Computed values

1. Y₆IrSe₃S₂ [C2/m]: r2SCAN 450 nm reflectance 22 %, 550 nm reflectance 27 %, 633 nm reflectance 33 %, 650 nm reflectance 36 %
2. LaAs₃ [C2/m]: r2SCAN As 4p-band center vs. EF (occupied states) -3.51 eV
3. potassium phthalimide (C₈H₄KNO₂) [P2₁/c]: r²SCAN+rVV10 elastic stiffness constant C44 12.9 GPa, elastic stiffness constant C55 9.3 GPa, elastic stiffness constant C66 4.4 GPa, elastic stiffness constant C15 -0.8 GPa, elastic stiffness constant C25 -1.5 GPa, elastic stiffness constant C35 8.0 GPa
4. Rb₂VBr₄ [I4/mmm]: r²SCAN+U+rVV10 net magnetic moment μ 0.0 μB/atom
5. Tl₃Mn₂PaSe₆ [C2/m]: r²SCAN+rVV10 shifted to the HSE06 gap calculated optical absorption onset relative to Eg 0.23 eV, photon energy at which the direct absorption coefficient reaches 10 μm⁻¹ 2.15 eV, 589 nm absorption coefficient due to k-conserving transitions 9.7 per μm, ideal solar conversion efficiency of a 0.5 micron thick PV cell without phonon-assisted absorption 21.2 %
6. LaPd2SnBi [P4/nmm]: r2SCAN interband ε2 at 3 eV 11, interband ε2 at 5 eV 7.8
7. YZnAl₂ [Cmcm]: r2SCAN unscreened free-electron (Drude) plasma energy 3.10 eV, minimum principal-axis bare plasma energy ħω_p,min 2.56 eV, lowest plasmon frequency 14.08 eV, solar absorptivity of the opaque material 41 %, luminous transmittance T_lum for a 10 nm thin film 16 %, width of the hyperbolic region 0.00 eV
8. CsEuAt₃ [Cmcm], 151Eu Mössbauer spectroscopy: r²SCAN+rVV10 europium isomer shift referenced to EuF₃ -13.5 mm/s, e²qQ for Eu 2.19 mm/s, electric field gradient (EFG) Vzz at europium nuclei 1.74 ×10²¹ V/m², europium electric field gradient (EFG) asymmetry parameter 0.30
9. Ba₂PtHfO₆ [Fm3̄m]: r2SCAN O 2p orbital occupancy per atom 5.1, normalized first moment of the occupied O 2p projected density of states about the VBM -2.89 eV
10. Co₇Ni₅ [Pmm2]: r2SCAN elastic stiffness constant C11 388 GPa, elastic stiffness constant C12 74.6 GPa, elastic stiffness constant C13 194 GPa, elastic stiffness constant C22 377 GPa, elastic stiffness constant C23 189 GPa, elastic stiffness constant C33 285 GPa
11. Sr₃La₄O₉ [Cc]: r2SCAN distance between the nearest lanthanum and oxygen atoms 2.33 Å, distance between the nearest strontium and oxygen atoms 2.47 Å
12. C₁₁H₁₈O₄ [P2₁]: r²SCAN+rVV10 energy separation ΔE to the next valence band 0.00 eV